Simulation summary

At the GGA-PBEsol level, Mn substituting for Mg (14-fold site) in Mg4Sc5Al [P4/mmm] (1 in 16) shows a substitutional energy of 0.25 eV.